r²SCAN+rVV10 predicts that the reaction CoCp(CO)2 → Co(C5H5)(CO)* + CO* (CoCp(CO)2 = dicarbonyl(cyclopentadienyl)cobalt) at a full inhibitor layer of aniline (bound by aniline → C6H6N* + ½ H2; 5.4 per nm²), less one molecule per cell, on bare Cu(111) surface (surface cell area 1.48 nm²) has a Bader net atomic charge of the reacting Co at the saddle point of 0.50 e and a Bader net atomic charge of the reacting C at the saddle point of 0.83 e. r²SCAN+rVV10 predicts that the reaction [C6H17N2Si]* + Ru(acac)2(CO)2 → [C6H17N2Si]Ru(acac)2(CO)* + CO (Ru(acac)2(CO)2 = bis(acetylacetonato)dicarbonylruthenium) at a full inhibitor layer of bis(dimethylamino)dimethylsilane (bound by SiMe2(NMe2)2 → SiC6H17N2* + ½ H2; 1.9 per nm²) on bare Ru(0001) (1.57 nm² cell) (remark: not checked against measurements) has an E(adsorbed products) − E(separated reactants) of 0.37 eV and an overall energy change of reaction from isolated reactants to isolated products of 0.65 eV.